Computed values

ωB97M-V/SMD//B3LYP-D4 gives the first transition state in the aqueous cleavage of the Si-O bond of Si(OH)2F-OSi(OH)3 (a cluster model of SiO2) by acid hydrolysis with H3O⁺ (no further explicit waters, etchant at 1 mol/L, associative path; at this point: Si-O forms and H transfer) a Si-O Wiberg bond order (bond to the leaving group) of 0.51, an intrinsic atomic orbital charge on the central Si of 2.00 e, an intrinsic atomic orbital charge on the leaving O of -0.81 e and a Si-O Wiberg bond order (forming bond) of 0.22.
r2SCAN meta-GGA predicts that platinum diffusing interstitially in theta-alumina (space group C2/m) (path: the lowest for long-range travel along one line, charge +2) (remark: a rival form or path lies close; not checked against measurements) has a migration barrier at a hydrostatic volume change of -1.5% of 1.073 eV, a migration barrier at a hydrostatic volume change of +1.5% of 1.160 eV, a migration barrier at +2% biaxial strain in the (001) plane of 1.381 eV, a migration barrier at -1% strain under uniaxial stress along [100] of 1.245 eV and a migration barrier at +1% strain under uniaxial stress along [100] of 0.996 eV.